the surface step H$_2$* + Cl* → HCl* + H* on an Mo(110) slab carrying 8.9 preadsorbed Cl atoms per nm² (1.12 nm² cell) was studied in optB88-vdW//rev-vdW-DF2 (remark: the same calculation in rev-vdW-DF2 missed its lab check on clean surfaces' barriers; the barrier may be too high, as the path starts above the reactants' lowest state; the layer rearranges into a higher form than its reference, and a lower one may exist), where its activation energy relative to the separately adsorbed reactants equals 0.95 eV.
the elementary step *Zn(C₂H₅) + *RhCl₃ → *Zn(C₂H₅)Cl + *RhCl₂ on the Rh(111) surface was studied in r²SCAN+rVV10//rev-vdW-DF2 (remark: the same calculation in rev-vdW-DF2 missed its lab check; only an estimate, as no saddle converged; the slab's lower magnetic state isn't used; a reactant or product has no intact minimum), where its activation energy relative to the separately adsorbed reactants equals 0.00 eV.
the Langmuir–Hinshelwood step cyclo[CCHCH(O)CHCH](a) + O(a) → cyclo[CCCH(O)CHCH](a) + OH(a) over Ru(10$\bar{1}$1) was studied in r²SCAN+rVV10//rev-vdW-DF2 (remark: the same calculation in rev-vdW-DF2 missed its lab check; the barrier may be too low, as DFT didn't follow the whole path), where its activation energy relative to the separately adsorbed reactants equals 1.75 eV.